Computed values

A Ga atom (bonded to 4 O at 1.82 to 1.90 Å) in amorphous InGaZnO4 of low density (5.24 g/cm³) (defect-free, quenched sample 8) was studied in LAK on r2SCAN geometries (remark: such values missed their lab check; a learned potential made the glass), where its ⁷¹Ga NMR quadrupolar coupling parameter C_Q equals 14.5 MHz.